{"compound": "cubic strontium titanium oxide", "space_group": "Pm-3m", "system": "Hf_{Sr}", "method": "DD-RSH-CAM", "remark": "further charges may be stable; The perfect crystal gains by a distortion that a defect or a carrier set off in another calculation, so it is probably unstable at 0 K, and these numbers are for the undistorted form", "classical hole capture barrier (q = +1) [eV]": 2.02}